Task: estimate the HSE06 result for Ag2SiTe2Se (Cmc21).
Answer: computed electronic band gap 1.1 eV

Task: estimate the r2SCAN+U+rVV10 result for rhombohedral MgMnCl4 (R-3m, No. 166).
Answer: computed electronic band gap 3.8 eV

Q: What does r2SCAN give for tetragonal La4Cu (I4/m, No. 87)?
A: The computed electronic band gap is 0.0 eV.

Task: estimate the r2SCAN+rVV10 result for tetragonal KLiHgTe2 (I-4m2, No. 119).
Answer: computed electronic band gap 1.0 eV

Task: estimate the HSE06 result for orthorhombic Ca2Si (Pnma).
Answer: computed electronic band gap 0.7 eV
Experimentally, Ca2Si (Pnma) has a band gap of 0.9 eV (298 K, from conductivity slope or optical absorption edge, not stated which).

Q: What does HSE06 give for triclinic Cu2InAlSe2S2 (P1, No. 1)?
A: The computed electronic band gap is 1.8 eV.

Task: estimate the HSE06 result for cubic PbPtSe (P213, No. 198).
Answer: computed electronic band gap 0.1 eV

Q: What does r2SCAN+U give for orthorhombic CuNiMnO4 (Imma, No. 74)?
A: The computed electronic band gap is 0.0 eV.

Task: estimate the DD-r2SCANH result for hexagonal Sc2O2S (scandium oxysulphide) (P63/mmc, No. 194).
Answer: computed electronic band gap 3.6 eV

Task: estimate the DD-r2SCANH with spin-orbit coupling result for monoclinic Cd(C6H6PO2)Cl·H2O (C2/c, No. 15).
Answer: computed electronic band gap 6.2 eV

Task: estimate the DD-r2SCANH with spin-orbit coupling result for tetragonal Zn2TeS (P-4m2, No. 115).
Answer: computed electronic band gap 2.0 eV
Experimentally, ZnS0.5Te0.5 (alloy) has a band gap of 2.36 eV.

Q: What does r2SCAN give for orthorhombic K2CrO4 (dipotassium chromate) (Pnma, No. 62)?
A: The computed electronic band gap is 3.3 eV.

Q: What does HSE06 give for MoTeSe (P-3m1)?
A: The computed electronic band gap is 0.9 eV.

Task: estimate the DD-RSH-CAM with spin-orbit coupling result for FeSi-type OsSi (P213).
Answer: computed electronic band gap 0.5 eV
In the lab, it shows a band gap of 0.34 eV (cubic).

Task: estimate the r2SCAN+rVV10 result for monoclinic Cu2HgSnTe3Se (Cm, No. 8).
Answer: computed electronic band gap 0.0 eV

Q: What does r2SCAN give for orthorhombic Nd3Pd6Sb5 (Pmmn, No. 59) (remark: 4f levels left out)?
A: The computed electronic band gap is 0.0 eV.

Task: estimate the HSE06 result for cubic pyrochlore calcium pyroniobate.
Answer: computed electronic band gap 2.9 eV
Experimentally, Ca2Nb2O7 (phase not stated) has a band gap of 4.3 eV (powder).

Task: estimate the HSE06 result for MgGeP2 (I-42d).
Answer: computed electronic band gap 2.1 eV
When MgGeP2 (sphalerite, F-43m) is measured, the band gap is 2.0 eV.

Q: What does r2SCAN+rVV10 give for Ag2CuSbTe4 (I-42m)?
A: The computed electronic band gap is 0.0 eV.

Task: estimate the HSE06 result for trigonal RbGa(SeO4)2 (P321, No. 150).
Answer: computed electronic band gap 4.8 eV

Q: What does HSE06 give for triclinic PbAuO2 (P-1, No. 2)?
A: The computed electronic band gap is 1.2 eV.

Task: estimate the HSE06 result for Li4MnSn2Se7 (Cc).
Answer: computed electronic band gap 2.5 eV

Task: estimate the G0W0 with spin-orbit coupling result for rhombohedral Lu2GeI2 (R-3m, No. 166).
Answer: computed electronic band gap 0.8 eV

Q: What does HSE06+D3 give for monoclinic SiS2 (silicon(IV) sulfide) (P21/c, No. 14)?
A: The computed electronic band gap is 4.2 eV.

Q: What does G0W0 with spin-orbit coupling give for rhombohedral Cd5SeS4 (R3m, No. 160)?
A: The computed electronic band gap is 1.9 eV.

Task: estimate the HSE06 result for pyrochlore Y2Pt2O7.
Answer: computed electronic band gap 3.2 eV

Q: What does r2SCAN give for tetragonal TlGaSi2O6 (I41/a, No. 88)?
A: The computed electronic band gap is 4.9 eV.

Q: What does HSE06 give for α-quartz-type gallium(III) arsenate?
A: The computed electronic band gap is 5.4 eV.

Task: estimate the HSE06 result for Ca2VN3 (C2/c).
Answer: computed electronic band gap 2.8 eV

Task: estimate the r2SCAN+rVV10 result for orthorhombic ScIrSi (Pnma, No. 62).
Answer: computed electronic band gap 0.0 eV

Task: estimate the r2SCAN result for orthorhombic LaNiAg (Cmcm, No. 63).
Answer: computed electronic band gap 0.0 eV

Q: What does r2SCAN give for Ag2HgO2 (P43212)?
A: The computed electronic band gap is 0.7 eV.